Within HSE06 hybrid DFT, the Al 2p3/2 core level of SrAl2Ge2 [P-3m1] (remark: The crystal has few states at the Fermi level, so the lifted electron may raise that level in the supercell, and the energy with it. In r2SCAN such crystals' lines lay up to 0.8 eV above those with the electron taken out) is found to have a core-level binding energy referenced to the Fermi level of 73.46 eV.
The C 1s core level of Ta₂CN [P4/mmm] (reference: graphite, in space group 194) was studied in r2SCAN meta-GGA, where its core-level binding energy referenced to the Fermi level equals 283.16 eV, its ΔBE equals -1.24 eV, its initial-state shift equals -0.03 eV and its relaxation contribution to the binding energy shift equals -1.21 eV.
Within r2SCAN meta-GGA, the B 1s core level of AlB2-type magnesium diboride [P6/mmm] (reference: ZrB2, in space group 191) is found to have a core-level binding energy referenced to the Fermi level of 186.25 eV, a ΔBE of -1.65 eV, an initial-state shift of -1.42 eV and a relaxation contribution to the binding energy shift of -0.22 eV.
The Ag 3d core level of epsilon-Ag₃Sn (reference: silver, in space group 225) was studied in r2SCAN meta-GGA, where its core-level binding energy referenced to the Fermi level equals 368.60 eV, its ΔBE equals 0.30 eV, its initial-state shift equals 0.28 eV and its relaxation contribution to the binding energy shift equals 0.03 eV.
The Ag 3d core level of Ag₆GeO₄(SO₄) [I4₁/amd] (reference: silver, in space group 225) was studied in r2SCAN meta-GGA, where its core-level binding energy referenced to the Fermi level equals 367.24 eV, its ΔBE equals -1.06 eV, its initial-state shift equals -1.80 eV and its relaxation contribution to the binding energy shift equals 0.74 eV.
The Rb 3d core level of RbAuUSe₃ [Cmcm] (reference: rubidium, in space group 229) was studied in r2SCAN meta-GGA, where its core-level binding energy referenced to the Fermi level equals 110.44 eV, its ΔBE equals -1.56 eV, its initial-state shift equals -2.19 eV and its relaxation contribution to the binding energy shift equals 0.63 eV.
The Sc 2p core level of ScHf₃N [Pmn2₁] (reference: scandium, in space group 194) was studied in r2SCAN meta-GGA, where its core-level binding energy referenced to the Fermi level equals 398.09 eV, its ΔBE equals -0.21 eV, its initial-state shift equals -0.54 eV and its relaxation contribution to the binding energy shift equals 0.33 eV.
The Pb 4f core level of Li₂HgPb₅ [Cmcm] (reference: lead, in space group 225) was studied in r2SCAN meta-GGA, where its core-level binding energy referenced to the Fermi level equals 136.73 eV, its ΔBE equals -0.17 eV, its initial-state shift equals -0.10 eV and its relaxation contribution to the binding energy shift equals -0.07 eV.
The Mn 2p core level of L21 Pd₂MnAl (reference: ferromagnetic MnP, in space group 62) was studied in r2SCAN meta-GGA, where its core-level binding energy referenced to the Fermi level equals 638.98 eV, its ΔBE equals 0.28 eV, its initial-state shift equals -0.44 eV and its relaxation contribution to the binding energy shift equals 0.72 eV.
Within r2SCAN meta-GGA, the Au 4f core level of CuAu₃ [Pm3̄m] (reference: gold, in space group 225) is found to have a core-level binding energy referenced to the Fermi level of 84.10 eV, a ΔBE of 0.10 eV, an initial-state shift of 0.13 eV and a relaxation contribution to the binding energy shift of -0.03 eV.
The Pd 3d5/2 core level of C15 CaPd₂ [Fd3̄m] was studied in HSE06 hybrid DFT, where its core-level binding energy referenced to the Fermi level equals 333.54 eV.
The Zr 3d core level of ZrTe3 [P21/m] (reference: zirconium, in space group 194) was studied in r2SCAN meta-GGA, where its core-level binding energy referenced to the Fermi level equals 179.76 eV, its ΔBE equals 0.96 eV, its initial-state shift equals 0.79 eV and its relaxation contribution to the binding energy shift equals 0.17 eV.
The Zn 2p core level of Pa2Ni3ZnGe4 [P-4m2] (reference: zinc, in space group 194) was studied in r2SCAN meta-GGA, where its core-level binding energy referenced to the Fermi level equals 1022.00 eV, its ΔBE equals 0.20 eV, its initial-state shift equals 0.31 eV and its relaxation contribution to the binding energy shift equals -0.11 eV.
The Mn 2p core level of L10 MnGa (reference: ferromagnetic MnP, in space group 62) was studied in r2SCAN meta-GGA, where its core-level binding energy referenced to the Fermi level equals 638.41 eV, its ΔBE equals -0.29 eV, its initial-state shift equals -0.71 eV and its relaxation contribution to the binding energy shift equals 0.43 eV.
The Nb 3d core level of C15 NbCo₂ (reference: niobium, in space group 229) was studied in r2SCAN meta-GGA, where its core-level binding energy referenced to the Fermi level equals 202.86 eV, its ΔBE equals 0.56 eV, its initial-state shift equals 0.63 eV and its relaxation contribution to the binding energy shift equals -0.07 eV.
Within r2SCAN meta-GGA, the In 3d core level of CsCl-type RhIn (reference: indium, in space group 139) is found to have a core-level binding energy referenced to the Fermi level of 444.05 eV, a ΔBE of 0.15 eV, an initial-state shift of -0.07 eV and a relaxation contribution to the binding energy shift of 0.22 eV.
The Pd 3d core level of Pd17Se15 [Pm-3m] (reference: palladium, in space group 225) was studied in r2SCAN meta-GGA, where its core-level binding energy referenced to the Fermi level equals 335.98 eV, its ΔBE equals 0.90 eV, its initial-state shift equals 0.44 eV and its relaxation contribution to the binding energy shift equals 0.46 eV.
Within r2SCAN meta-GGA, the Mo 3d core level of MoRu₇ [P6̄m2] (reference: molybdenum, in space group 229) is found to have a core-level binding energy referenced to the Fermi level of 227.68 eV, a ΔBE of -0.22 eV, an initial-state shift of -0.14 eV and a relaxation contribution to the binding energy shift of -0.08 eV.
Within r2SCAN meta-GGA, the Zr 3d core level of Zr₅Te₄ [I4/m] (reference: zirconium, in space group 194) is found to have a core-level binding energy referenced to the Fermi level of 178.91 eV, a ΔBE of 0.11 eV, an initial-state shift of 0.20 eV and a relaxation contribution to the binding energy shift of -0.09 eV.
Within r2SCAN meta-GGA, the B 1s core level of AlB2-type ScB2 [P6/mmm] (reference: ZrB2, in space group 191) is found to have a core-level binding energy referenced to the Fermi level of 186.56 eV, a ΔBE of -1.34 eV, an initial-state shift of -1.24 eV and a relaxation contribution to the binding energy shift of -0.11 eV.
Within r2SCAN meta-GGA, the Hf 4f core level of Hf₂Pd [Fd3̄m] (reference: hafnium, in space group 194) is found to have a core-level binding energy referenced to the Fermi level of 14.55 eV, a ΔBE of 0.35 eV, an initial-state shift of 0.41 eV and a relaxation contribution to the binding energy shift of -0.06 eV.
The Ba 3d core level of Ba4NiRh2Zn [P-6m2] (reference: barium, in space group 229) was studied in r2SCAN meta-GGA, where its core-level binding energy referenced to the Fermi level equals 779.81 eV, its ΔBE equals -0.69 eV, its initial-state shift equals -0.89 eV and its relaxation contribution to the binding energy shift equals 0.20 eV.
The N 1s core level of Li2Ta3N5 [C2/m] (reference: TiN, in space group 225) was studied in r2SCAN meta-GGA, where its core-level binding energy referenced to the Fermi level equals 396.77 eV, its ΔBE equals -0.40 eV, its initial-state shift equals -0.53 eV and its relaxation contribution to the binding energy shift equals 0.13 eV.
Within r2SCAN meta-GGA, the Ag 3d core level of Ag6Au12Sb [R-3] (reference: silver, in space group 225) is found to have a core-level binding energy referenced to the Fermi level of 368.14 eV, a ΔBE of -0.16 eV, an initial-state shift of -0.25 eV and a relaxation contribution to the binding energy shift of 0.08 eV.